Simulation summary

Task: estimate the DFT (r2SCAN) result for Ga4N3As [P3m1] (+3% equibiaxial strain in (10-10), other strain components zero) (remark: doubtful).
Answer: strain energy per atom 22.87 meV per atom

Q: What does DFT (PBEsol) give for lead tin sulfide (Pb3SnS4) [R-3m] (-1.2% biaxial strain parallel to (0001))?
A: The strain energy per atom is 1.896 meV per atom and the average in-plane normal stress (+ tensile, − compressive) is -1.012 GPa.

Q: What does HSE06+D3(BJ) give for laitakarite (Bi4Se3) [R-3m] (-4.5% [1-100] uniaxial strain)?
A: The strain energy per atom is 9.664 meV per atom and the stress along the uniaxial loading direction (positive for tension) is -2.229 GPa.

Q: What does PET-OMat-S (machine-learned potential) give for zinc-blende GaSb [F-43m] (+2.4% biaxial strain in the (111) plane, other dimensions held)?
A: The strain energy per atom is 11.22 meV per atom and the average in-plane normal stress (+ tensile, − compressive) is 2.299 GPa.

Q: What does DFT (PBEsol) give for 3R-copper indium oxide (+1.2% shear deformation between [0001] and [1-100])?
A: The strain energy per atom is 0.110 meV per atom and the shear stress is 0.215 GPa.

Task: estimate the N12 result for weberite-type La3TaO7 [Cmcm] (+1% uniaxial strain along [100], other dimensions held).
Answer: strain energy per atom 0.910 meV per atom and stress along the uniaxial loading direction (positive for tension) 2.474 GPa

Task: estimate the DFT-LDA result for ordered Sn0.6Ge0.4S2 [P-3m1] (-1.6% biaxial strain parallel to (0001)).
Answer: strain energy per atom 5.634 meV per atom and average in-plane normal stress (+ tensile, − compressive) -2.791 GPa

Task: estimate the DFT-LDA result for indium(II) sulfide (InS) [Pnnm] (-4.5% equibiaxial strain in (010), other strain components zero) (remark: doubtful: it relaxed to a cell whose proportions differ from the given one's by over 8%).
Answer: strain energy per atom 27.81 meV per atom and average in-plane normal stress (+ tensile, − compressive) -4.943 GPa

Q: What does DFT-LDA give for CdHgZn2Te4 [Cm] (+2% uniaxial strain along [100], other dimensions held)?
A: The strain energy per atom is 3.160 meV per atom and the stress along the uniaxial loading direction (positive for tension) is 1.642 GPa.

Task: estimate the r2SCAN+D3(BJ) result for mercury(II) selenide (HgSe) [Pnma] (-2.25% biaxial strain parallel to (100)).
Answer: strain energy per atom 5.482 meV per atom and average in-plane normal stress (+ tensile, − compressive) -1.397 GPa

Q: What does PET-MAD-S 1.6+D3(BJ) (machine-learned potential) give for cadmium mercury zinc sulfide (Cd2HgZn3S6) [P3m1] (+1% biaxial strain parallel to (10-10))?
A: The strain energy per atom is 1.394 meV per atom and the average in-plane normal stress (+ tensile, − compressive) is 1.005 GPa.

Task: estimate the r2SCAN+rVV10 result for CsLiGeF6 [P312] (+1.5% biaxial strain in the (0001) plane).
Answer: strain energy per atom 1.235 meV per atom and average in-plane normal stress (+ tensile, − compressive) 0.788 GPa